Simulation summary

Calculations on RbCuSe4 [#19] with r2SCAN+rVV10 shifted to the HSE06 gap yield a refractive index at 589 nm (along a) of 3.57, a refractive index at 589 nm (along b) of 3.41 and a refractive index at 589 nm (along c) of 2.74.
Calculations on Heusler Ir2MnAl with r²SCAN yield an electrons per atom (filled shells, Ir 5d) of 8.2, a band centre from the Fermi level (filled shells, Ir 5d) of -3.40 eV, an electrons per atom (filled shells, Mn 3d) of 5.5, a band centre from the Fermi level (filled shells, Mn 3d) of -3.07 eV, an electrons per atom (filled shells, Al 3p) of 2.4 and a band centre from the Fermi level (filled shells, Al 3p) of -4.61 eV.
With HSE06, we obtain for LaSF [#194] a computed band gap of 2.92 eV. In the lab, LaSF (tetragonal, PbFCl type, P4/nmm) shows an optical gap of 3.0 eV (diffuse reflectance).
Calculations on SrPt5As2 [#71] with r²SCAN yield a colour CIELAB (L*) of 75, a colour CIELAB (a*) of -1, a colour CIELAB (b*) of 4 and a colour CIELAB (C*) of 4.